Calculated properties

| Crystal | System | Functional | Remark | Stable charge with the Fermi level at the VBM of Al0.25Ga0.75N [e] | Stable charge with the Fermi level at the CBM of Al0.25Ga0.75N [e] |
|---|---|---|---|---|---|
| interstitial H near the interface of Al2O3 on Al0.25Ga0.75N(0001) | 4.6 Å into the Al0.25Ga0.75N from interface 1, the Ga face, (0001), of Al0.25Ga0.75N against Al2O3, bonded to 1 N at charge +1, bonded to 1 Al + 2 Ga at charge -1 | HSE06 | one site in one model; shallow levels aren't counted; its depth differs with its charge | 1 | -1 |
| N vacancy near the Si3N4/polar-Al0.25Ga0.75N interfaces | 2.3 Å into the amorphous Si3N4 from interface 2, the N face, (000-1), of Al0.25Ga0.75N against Si3N4, at a site bonded to 3 Si | HISS | one site in one model; shallow levels aren't counted; includes a wider rearrangement of the stack; the defect moves or rebonds away from this site | 3 | -1 |